DFT results

formula	space group	functional	magnetic moment per atom [μB per atom]
orthorhombic Lu2Zn4HfO4S5	C222	r²SCAN	0.00